rock-salt CaO (Fm-3m), (001) surface, 11.9 Å film; PBEsol; average nearest-neighbor distance 2.349 Å; separation of the film's two opposite outermost atomic planes 9.491 Å; shortest interatomic distance d$_{min}$ 2.335 Å
Sb$_4$As$_3$Br$_3$ (C2/m), nanosheet, thickness of 2 layers; PBE+D3(BJ); average nearest-neighbor distance 2.806 Å; distance between the outermost atomic planes 16.59 Å; mean interlayer d-spacing 9.457 Å
face-centered cubic Ac, (110) surface plane, thickness t = 9.8 Å; r2SCAN; average nearest-neighbor distance 3.924 Å; separation of the film's two opposite outermost atomic planes 7.832 Å; shortest interatomic distance d$_{min}$ 3.916 Å
As2Sb2SeTeS4, nanosheet; PBEsol; average nearest-neighbor distance 2.509 Å; distance between the outermost atomic planes 7.094 Å; a 3.797 Å; lattice constant b 6.657 Å; average bond length from Te to its 3 closest atoms 2.974 Å; average bond length from S to its 3 closest atoms 2.625 Å
Zn$_2$Mg$_3$O$_5$ (C2/m), (100) surface plane, thickness t = 17.5 Å; PBE; average nearest-neighbor distance 2.057 Å; separation of the film's two opposite outermost atomic planes 16.34 Å; shortest interatomic distance d$_{min}$ 1.911 Å
ilmenite-type SnCdO$_3$, (0001) surface plane, thickness t = 10.0 Å; PBEsol; average nearest-neighbor distance 2.080 Å; separation of the film's two opposite outermost atomic planes 7.897 Å; shortest interatomic distance d$_{min}$ 2.035 Å
MoSiC2 (R3m), (11-20) surface, 4.7 Å film; PBE; average nearest-neighbor distance 1.881 Å; separation of the film's two opposite outermost atomic planes 3.334 Å; shortest interatomic distance d$_{min}$ 1.822 Å
TiCoSi4 (Amm2), (010) surface, 6.9 Å film; r2SCAN; average nearest-neighbor distance 2.343 Å; separation of the film's two opposite outermost atomic planes 5.715 Å; shortest interatomic distance d$_{min}$ 2.214 Å
body-centered cubic Au, (110) surface plane, thickness t = 6.9 Å; PBEsol; average nearest-neighbor distance 2.806 Å; separation of the film's two opposite outermost atomic planes 4.581 Å; shortest interatomic distance d$_{min}$ 2.806 Å
Ti$_3$ZrN$_4$ (C2/m), (010) surface plane, thickness t = 7.6 Å; PBEsol; average nearest-neighbor distance 2.022 Å; separation of the film's two opposite outermost atomic planes 6.069 Å; shortest interatomic distance d$_{min}$ 1.933 Å
NiPd (C2/m), (001) surface plane, thickness t = 8.6 Å; PBEsol; average nearest-neighbor distance 2.494 Å; separation of the film's two opposite outermost atomic planes 7.139 Å; shortest interatomic distance d$_{min}$ 2.454 Å
chalcopyrite LiInTe2 (I-42d), (110) surface, 6.9 Å film; PBE; average nearest-neighbor distance 2.742 Å; separation of the film's two opposite outermost atomic planes 5.098 Å; shortest interatomic distance d$_{min}$ 2.676 Å